First-principles data

breakup of surface-bound SiIOCH(CH₃)₂ into surface-bound SiOCH(CH₃)₂ and I fragments on (021)-oriented, Si-terminated C49 TiSi₂ (crystal axes chosen so that a < c < b) by RPBE//rev-vdW-DF2 (remark: not checked against measurements) → ΔE of reaction with adsorbates at infinite separation -0.67 eV
amorphous SiO₂ with 4.1 × 10¹⁴ OH groups/cm², reaction O-H* + O-Ti(C5Me5)(OMe)2* → (O)2Ti(C5Me5)(OMe)* + MeOH (later ligand exchange; following O-H* + Ti(C5Me5)(OMe)3 → O-Ti(C5Me5)(OMe)2* + MeOH; the grafted Ti is bonded to one O of the surface), calculated in a cell of 1.45 square nanometers by rev-vdW-DF2//r²SCAN+rVV10 (remark: not checked against measurements; one patch of a glass that a learned potential made) → reaction energy to the separated products, at the best site found 0.93 eV
reaction MoCp2Cl2* → MoCp2Cl* + Cl* on Mo(110) by rev-vdW-DF2 (remark: this method puts whole depositions too far uphill; an adsorbate's ring lies on the surface, and has nearly left its metal) → ΔE of reaction with adsorbates at infinite separation -3.29 eV
reaction Ta(NH3)(Cp)* → Ta(Cp)* + NH3* on N-terminated ε-TaN(10-11) by r²SCAN+rVV10//rev-vdW-DF2 (remark: this method puts whole depositions too far uphill) → ΔE of reaction with adsorbates at infinite separation -0.54 eV
Si₃H₈* + I* → SiH₃SiH₂SiH₂* + HI* on Ti₅Si₃(0001) (Si/Ti termination) by optB88-vdW//rev-vdW-DF2 (remark: not checked against measurements; the program warned about an electronic state; an adsorbate has partly split) → ΔE of reaction with adsorbates at infinite separation 1.74 eV
bare AlN(10-10), etch step *NH2 + *NH → *N + NH3(g) (NH3 forming from NH2 and a neighbouring NH; once the site has reacted with 3 HBr), 0.93 nm² cell by r²SCAN+rVV10 (remark: not checked against measurements; other bonds change too; the initial surface may have a lower form) → reaction energy (to the separated products, at the best site found) 3.96 eV
*MoO₂Br₂ + *Si → *MoO₂Br + *SiBr on MoSi₂(110), tetragonal, Mo/Si-terminated by optB88-vdW//rev-vdW-DF2 (remark: this method puts whole depositions too far uphill) → ΔE of reaction with adsorbates at infinite separation 0.51 eV
reaction Ru(acac)2(CO)2* → Ru(CH3C(O)CHC(CH2)O)(acac)(CO)2* + H* on Al/Ru-terminated RuAl(110), acac: acetylacetonate by optB88-vdW//rev-vdW-DF2 (remark: this method puts whole depositions too far uphill) → ΔE of reaction with adsorbates at infinite separation -1.04 eV
clean Ge(001)-2×1, reaction Si3H8(g) → SiH(SiH3)2* + H* (dissociative adsorption; SiH(SiH3)2 goes to the Sn atom and H to the Ge atom) at neighbouring atoms of two dimers in one row (bare Ge and bare Sn), 2.56 nm² cell by rev-vdW-DF2//r²SCAN+rVV10 (remark: not checked against measurements; a state with two lone dangling bonds may have a lower, spin-polarized form) → reaction energy relative to the separated reactants -1.14 eV
reaction Si2H6* → 2 SiH3* on Ni-terminated δ-Ni2Si(100) (axes b < a < c) precovered with 2.9 PF3 per nm², 1.05 nm² of surface per periodic cell by rev-vdW-DF2 (remark: not checked against measurements; the layer rearranges into a higher form than its reference, and a lower one may exist; it may split as it lands) → ΔE of reaction with adsorbates at infinite separation -0.57 eV
the reaction C2H5* → CH3CH* + H* on Al-terminated Ni2Al3(10-11) by r²SCAN+rVV10//rev-vdW-DF2 (remark: not checked against measurements) → ΔE of reaction with adsorbates at infinite separation 0.05 eV
hydroxylated monoclinic HfO₂ (1̄11) with terminal OH, bridging OH and H₂O densities of 2.3, 2.3 and 2.3 nm⁻² respectively, reaction O-H* + Si2Cl6 → O-Si(SiCl3)Cl2* + HCl (first ligand exchange; SiCl3 = trichlorosilyl), calculated in a cell of 1.31 square nanometers by r²SCAN+rVV10 (remark: not checked against measurements) → overall reaction energy at the most favourable site found (isolated reactants → isolated products) -0.92 eV